formula; symmetry; case; functional; remark; result
molybdenum nickel silicide (MoNi2Si3); R3m, No. 160; -; HSE12; -; average DOS within approximately ±0.4 eV of the Fermi level 0.286 states/eV per atom
Mo4W5Ir3Pt3Al9; P1, No. 1; -; PBEsol; -; cell volume per atom 14.9 Å³ per atom
hexagonal Pd2Ge; -; Ag at the Pd position (11-fold site), Ag doping level: 8.33%; r²SCAN; -; "unit cell dimension a 6.720 Å; length of lattice vector c 3.490 Å; mean distance between the dopant and its 11 nearest neighbours 2.835 Å; volume change per atom 1.144 %"
calcium aluminum chromium fluoride (Ca2AlCrF10); P-1, No. 2; -; PBEsol+U; doubtful: it includes the strain energy of another functional's geometry; alloy formation enthalpy from the C2/c parent compounds CaCrF5 and CaAlF5 2.479 meV/atom
calcium rhodium silicide (CaRhSi); P4/nmm, No. 129; (100) surface, d_slab = 4.1 Å; HSE06; -; workfunction 3.28 eV
AcSbOSe2; P4/nmm; sheet, 1 layer; rVV10; -; ΔHf -1.68 eV/atom
Ti2CrZn; P4/mmm; (110) surface, 10.8 Å film; r2SCAN+rVV10; -; workfunction 4.56 eV
LaSc3O6; R3; -; HISS; -; "computed widest gap in the density of states around EF 6.939 eV; computed electronic gap between occupied and empty levels 6.939 eV"
HfZrTi2Ni4Si4; Cm, No. 8; -; BLYP; doubtful: it includes the strain energy of another functional's geometry; alloy formation enthalpy from the Amm2 parent compounds HfTiNi2Si2 and ZrTiNi2Si2 -0.040 meV/atom
NiAu2 intermetallic; C2/m, No. 12; (001) surface, d_slab = 20.1 Å; PBEsol; -; "mean distance to the closest neighbouring atom 2.557 Å; slab thickness d between the centres of the outermost atoms 18.67 Å; min. internuclear distance 2.436 Å"
barium nickel fluoride (Ba2NiF6); -; (0001) film, roughly 9 angstroms thick, using the ordered phase's crystallographic axes, outermost barium atoms replaced by strontium; r²SCAN; -; E_vac − E_VBM 5.14 eV
Ru5Ni2 intermetallic; R-3m, No. 166; -; vdW-DF2; -; average DOS within approximately ±0.2 eV of the Fermi level 1.310 states/eV per atom
TaNb3Ru2; Amm2; -; HSE06; -; computed band gap 0.00 eV
potassium platinum arsenide (K2PtAs2); Cmcm, No. 63; (100) surface, d_slab = 12.6 Å; r2SCAN+D3(BJ)-ATM; -; electron affinity χ 2.11 eV
lutetium silver telluride (LuAgTe2); P-42_1m, No. 113; (101) surface, d_slab = 7.7 Å; HSE06; -; "mean distance to the closest neighbouring atom 2.819 Å; slab thickness d between the centres of the outermost atoms 6.506 Å; min. internuclear distance 2.728 Å"
barium scandium silicide (BaScSi); P4/nmm, No. 129; (100) surface, d_slab = 4.8 Å; HSEsol; -; computed band gap 0.00 eV